formula  space group  system  method  result  expt.
B2 AuZn  Pm-3m  compare: structure  LDA  calculated E_g (LDA) 0.00 eV  band gap 0 eV (CsCl type, a metal, no gap)
rhombohedral Ta-Ni compound Ta₇Ni₆  R3̄m, rhombohedral  -  r²SCAN  B_0 231 GPa  -
GdZnAlGe2  P3m1  -  r²SCAN+rVV10  V/N 20.5 A^3/atom  -
Nb3Mo2Ru  P4/mmm  (101) surface  r²SCAN  surface energy 2.94 J/m2  -
wurtzite-derived Mg2SbN3  Cmc21  -  HSE06+D3  formation enthalpy -0.50 eV/atom  -
CoIr  I41/amd  -  r²SCAN  B_0 266 GPa  -
tetragonal ordered CdTe₀.₂Se₀.₈  I4̄, tetragonal  (310) face  r²SCAN+rVV10  surface energy 0.56 J/m2  -
Hf3O3N2  Cmcm  -  HSE06  magnetization M 0.00 Bohr magnetons per atom  -
cubic thorium dodecaboride  Fm3̄m, cubic  (100) face  r²SCAN+rVV10  surface energy 3.13 J/m2  -
tetragonal Y-Ti-Ga compound YTi₂Ga₄  I4/mmm, tetragonal  -  PBEsol  weighted surface energy of the Wulff shape 1.61 J/m2; area fraction of the dominant facet family in the Wulff shape 20.2 %; flatness of the crystal's equilibrium form 1.13; degree of elongation of the equilibrium particle shape 1; equilibrium morphology sphericity 0.97; E_f of a 5 nm nanoparticle -0.381 eV/atom  -
hexagonal Zr₂GeTe  P6₃/mmc, hexagonal  (101̄0) face  r²SCAN  surface energy 1.14 J/m2  -
tetragonal Ta-Cr compound Ta₂Cr  I4/mmm, tetragonal  -  r²SCAN+rVV10  magnetization M 0.14 Bohr magnetons per atom  -
cubic cesium lithium scandium chloride Cs₂LiScCl₆  Fm3̄m, cubic  -  a search for hops corrected in HSE06 (with a learned potential, which alone relaxed some or all structures)  Cl vacancy migration barrier along the lowest-energy path (HSE06) 0.78 eV  -
Ba2P2S5  Pca21  -  r²SCAN+rVV10  formation enthalpy -1.35 eV/atom  -
rhombohedral bismuth indium telluride BiInTe₂  R3̄m, rhombohedral  -  r²SCAN with spin-orbit coupling  E_inv (r2SCAN, negative for inverted bands) 0.59 eV  -
rhombohedral platinum scandium vanadium oxide Pt₁₅Sc₁₆VO₅₆  R3̄m, rhombohedral  -  r²SCAN  formation enthalpy -2.21 eV/atom  -
cubic lead vanadium selenide Pb₃₁VSe₃₂  Pm3̄m, cubic  -  r²SCAN+rVV10  shear elastic modulus 30 GPa; Young's modulus E 77 GPa  -
orthorhombic silver chromium hafnium sulfide AgCrHfS₄  Imma, orthorhombic  -  r²SCAN  magnetization M 0.00 Bohr magnetons per atom  -
tetragonal palladium tin arsenide Pd₈Sn₂As  P4/mmm, tetragonal  -  LDA  volumetric mass density 11.42 g cm⁻³; decomposition energy ΔE_d (compound minus competing phases) -7 meV per atom; D(E_F) 0.42 per eV per atom  -
BaCdAsF  P4/nmm  (102) surface  r²SCAN+rVV10  CBM depth below vacuum (semi-local functional) 2.40 eV; semilocal IP 3.69 eV  -
Fe3In3Si2  P-1  -  r²SCAN  formation enthalpy 0.17 eV/atom  -
Cd4Al6O12Te  I-43m  (210) surface, against: InP  band alignment (HSE06, as a correction to r²SCAN+rVV10)  HSE06 CBO vs. InP 0.49 eV; hole barrier height Φ_h from InP (HSE06) 2.01 eV; minimum band offset relative to InP (HSE06) 0.49 eV  -
monoclinic scandium sulfide Sc₅S₂  C2/c, monoclinic  -  r²SCAN+rVV10  formation enthalpy -1.14 eV/atom  -
ZrNb5C4  C2/m  interstitial C  r²SCAN  C binding energy (one added atom) 1.91 eV; ΔV_rel(C_i) 2.6 Å³; change in the cell's net magnetic moment due to a single carbon interstitial 0.00 Bohr magnetons  -